First-principles data

Calculations on the (110) tetragonal Ta<sub>3</sub>Mo<sub>2</sub>Fe surface in P4/mmm, No. 123 (thickness t = 4.5 Å) with PBEsol yield a net magnetization of 0.00 μB/atom.
With optB86b-vdW+U, we obtain for cubic Tl<sub>2</sub>VF<sub>6</sub> in Fm-3m, No. 225 a net magnetization of 0.11 μB/atom.
Calculations on the (001) monoclinic MnSbTe surface in P2<sub>1</sub>/c, No. 14 (thickness t = 8.9 Å) with PBEsol (remark: doubtful) yield a net magnetization of 0.62 μB/atom.
Calculations on tetragonal Fe<sub>5</sub>Co<sub>3</sub>PtNi in P4mm, No. 99 with r2SCAN yield a net magnetization of 2.18 μB/atom.
Calculations on trigonal Ir<sub>2</sub>Co<sub>2</sub>PbGeO<sub>12</sub> in P31m, No. 157 with PBEsol yield a net magnetization of 0.02 μB/atom.
Calculations on the (101) rutile VO<sub>2</sub> surface (thickness t = 4.8 Å) with r2SCAN yield a net magnetization of 0.33 μB/atom.
Calculations on a (001) film of Fe4Co3 (about 10 Å thick ({100} on the underlying cubic axes)) with WC yield a net magnetization of 2.39 μB/atom.
With HSE03, we obtain for the (100) tetragonal Mn<sub>2</sub>Zr<sub>2</sub>CGe<sub>2</sub> surface in I4/mmm, No. 139 (thickness t = 5.7 Å) a net magnetization of 1.15 μB/atom.